Calculated properties

## OH-terminated amorphous SiO$_{2}$ (4.1 OH nm⁻²), reaction Ru(dmbd)(CO)3 → Ru(dmbd)(CO)2* + CO (Ru(dmbd)(CO)3 = tricarbonyl(2,3-dimethylbutadiene)ruthenium) at a full inhibitor layer of butylphosphonic acid (bound by BuPO3H2 + OH* → PC4H10O3* + H2O; 3.4 per nm²), less one molecule per cell,, 1.45 nm² supercell, gas pressure 10 Pa
transition-state theory on rev-vdW-DF2//r2SCAN+rVV10 results
remark: not checked against measurements; from a constrained structure, not a true saddle; one patch of a glass that a learned potential made; the constraint may raise the top; the slab has a lower form; the true top may be higher; with estimated vibrations
log10 of the rate constant from the adsorbed state in s⁻¹ at 250 °C: -16.3

## amorphous Al2O3 with 7.2 OH per nm², carrying the product of Mo(cht)(CO)3 → Mo(cht)(CO)2* + CO, reaction Mo(cht)(CO)2* + H2 → Mo(cht)(CO)(H2)* + CO, 1.11 nm² supercell, gas pressure 10 Pa
transition-state theory on rev-vdW-DF2//r2SCAN+rVV10 results
remark: not checked against measurements; one patch of a glass that a learned potential made; the ligand could probably leave far faster unaided; the slab has a lower form
log10 of the rate constant from the adsorbed state in s⁻¹ at 250 °C: -4.5

## amorphous Si3N4 with 4.3 NH2 and 4.3 NH per nm², carrying the product of Mo(cht)(CO)3 → Mo(cht)(CO)2* + CO, reaction Mo(cht)(CO)2* + H2 → MoH(cht)(CO)2* + H* (with that H on an atom that held the fragment), 1.16 nm² cell, gas at 10 Pa
transition-state theory on rev-vdW-DF2//r2SCAN+rVV10 results
remark: not checked against measurements; a lower path may exist; its edge-sharing tetrahedra may be unusually reactive; one patch of a glass that a learned potential made; the adsorbed and transition states count from slightly different forms of the surface; the reference surface relaxed to a lower form; the slab has a lower form; with estimated vibrations
log10 of the rate constant from the adsorbed state in s⁻¹ at 250 °C: 1.0

## amorphous HfO2 with 6.7 OH per nm², reaction [C2H3O2]* + HfCp(NMe2)3 → NMe2* + [C2H3O2]Hf(C5H5)(NMe2)2* (HfCp(NMe2)3 = (cyclopentadienyl)tris(dimethylamido)hafnium) at a full inhibitor layer of acetic acid (bound by AcOH + OH* → C2H3O2* + H2O; 6.7 per nm²), less one molecule per cell,, 1.19 nm² cell, gas at 10 Pa
transition-state theory on optB88-vdW//r2SCAN+rVV10 results
remark: not checked against measurements; one patch of a glass that a learned potential made; with estimated vibrations
log10 of the rate constant from the adsorbed state in s⁻¹ at 250 °C: -16.8

## Ru (0001), bare, reaction [C5H6O2]H* + AlMe2(OiPr) → [C5H6O2]AlMe(OiPr)* + CH4 (AlMe2(OiPr) = isopropoxodimethylaluminium) at a full inhibitor layer of acetylacetone (enol) (bound by Hacac → C5H7O2* + ½ H2; 2.5 per nm²), 1.57 nm² supercell, gas pressure 10 Pa
transition-state theory on optB88-vdW//r2SCAN+rVV10 results
remark: not checked against measurements; with estimated vibrations
log10 of the rate constant from the adsorbed state in s⁻¹ at 250 °C: 0.6